Simulation summary

With DFT-r2SCAN, we obtain for an O atom (bonded to 2 Ga and 1 Zn; 3.58 Å from the defect) at interstitial H (charge -1; as H on metal; nearest metals Zn at 1.7 Å, Zn at 1.8 Å, Zn at 2.9 Å, In at 3.0 Å and Ga at 3.6 Å) in InGaZnO₄ in a low-density amorphous state at 5.24 g/cm³ (remark: not checked against measurements; a learned potential made the glass; usually not the lowest form at this charge; includes a lasting rearrangement of the glass; without the cell's charged background, about 0.2 eV higher per unit of positive charge; with the core hole its sign may differ) an O 1s BE shift (initial state only) vs. mean O BE of the defect-free film of 0.26 eV and an O 1s binding energy shift in the initial-state approximation, relative to the same atom without the defect of -0.04 eV.